Formula; Space group; Case; Functional; Result
Y4SeS2; R-3m; Cl substituting for S, 1 in 8; r2SCAN; "a 3.911 angstrom; unit-cell edge length c 38.43 angstrom; mean distance between the dopant and its 6 nearest neighbours 2.838 angstrom; change in average atomic volume 0.161 %"
AlCo2Fe; Fm-3m, no. 225; W dopant on a Co site, substituted fraction x = 1/16; PBEsol+DMFT; "long-time d-shell moment in the paramagnet (maximum over sites) 2.522 Bohr magnetons; max. d-shell μ_inst 2.745 Bohr magnetons"
SiTi2; I4/mcm, no. 140; -; r2SCAN; "a 6.135 angstrom; unit-cell edge length c 4.917 angstrom; crystal density 4.444 g/cm3; ⟨dNN⟩ 2.573 angstrom; shortest interatomic distance 2.459 angstrom"
BaMg2Si2Sr; P4mm, no. 99; -; r2SCAN; "a 4.592 angstrom; unit-cell edge length c 7.720 angstrom"
GaMnNiRu; F-43m, no. 216; -; HSE06; magnetic moment per atom 1.09 μB per atom
CoCuPt(1 1 0) slab; P4mm, no. 99; 3.8 Å thick; HSE06; calculated band gap 0.00 eV
HgFeC4N4S4; I-4; neutral C-on-N antisite, 28-atom cell; PBEsol+DMFT; "long-time d-shell moment in the paramagnet (maximum over sites) 3.576 Bohr magnetons; max. d-shell μ_inst 3.671 Bohr magnetons"
full-Heusler Co2MnSn; -; -; PBEsol+DMFT; "long-time d-shell moment in the paramagnet (maximum over sites) 3.561 Bohr magnetons; max. d-shell μ_inst 3.709 Bohr magnetons"